Computed values

According to DFT-LDA, In8As7Sb (P-4m2) has a theoretical E_LUMO − E_HOMO of 0.000 eV.
At the r2SCAN meta-GGA level, K₂H₂SSe (P1̄, no. 2) shows a density of 2.165 g/cm^3, a mean nearest-neighbor separation of 1.923 Å, an a-axis length of 6.707 Å, a length of lattice vector b of 6.714 Å, a lattice parameter c of 7.294 Å and a mean K–neighbor distance (10 nearest neighbors) of 3.264 Å.
According to SevenNet-l3i5 (machine-learned potential), the Ga₂Si₂O₇ (010) surface (P2₁/c, no. 14) (d_slab = 4.7 Å) has a surface energy per unit area of 0.93 J m⁻².
At the MACE-MPA-0 (machine-learned potential) level, Ba₂OHI (C2/m, no. 12) (remark: without LO-TO splitting) shows a highest-frequency Γ mode without LO–TO splitting of 832 1/cm.
At the r²SCAN+D3(BJ)-ATM level, the (100) surface of UMoC2 (Pnma) (11.2 Å film) shows a vacuum work function of 3.75 eV.
At the HSE06 hybrid DFT level, Ti2Ru3Al (P4/mmm) (remark: doubtful: it includes the strain energy of another functional's geometry) shows a formation energy from the elements of -1.02 eV/atom.
At the r²SCAN+D3(BJ)-ATM level, Ca substituting for Na (site 1 of 2) in Na3TaS4 (I-42m) (1 in 15) shows a total spin magnetic moment of the cell of 1 μB and a largest single-site spin moment (m_max) of 0.126 μB.
According to DFT (PBEsol), Sn₂Zn₂PSb₃ (C2, no. 5) has a mean Sb–neighbor distance (4 nearest neighbors) of 2.724 Å.
According to HSE06 hybrid DFT, a neutral Sc-on-Y antisite defect (ScY) (6-fold site) in ScY₃O₆ (Cmc2₁, no. 36) (40 atoms per supercell) has a theoretical widest band gap in the vicinity of the Fermi level of 5.448 eV and a theoretical E_LUMO − E_HOMO of 5.448 eV.
According to r2SCAN meta-GGA, Al₃MoW₂N₆ (P3m1, no. 156) has an electronic DOS in a window of about ±0.4 eV centered on the Fermi energy of 0.280 states/eV per atom, an electron spin polarization in an energy window around EF of -26.49 % and a largest single-site spin moment (m_max) of 0.333 μB.
According to rVV10, Ti₄HfS₄Se₆ (P3m1, no. 156) has a formation energy from the elements of -1.25 eV/atom.
At the HSE06 hybrid DFT level, the Hf₄NO (110) surface (P2₁/c, no. 14) (d_slab = 9.3 Å) shows a theoretical electronic band gap of 0.00 eV.